Q: What does DFT (r2SCAN) give for MoMn2P12 (space group C2/c)?
A: The density is 4.41 g/cm³, the energy above competing phases is 12 meV/atom and the cohesive energy is 3.87 eV/atom.

Q: What does DFT (r2SCAN) give for Ga<sub>2</sub>Co<sub>5</sub>Sm<sub>2</sub> (space group R-3m, rhombohedral)?
A: The volume is 15.4 Å³/atom.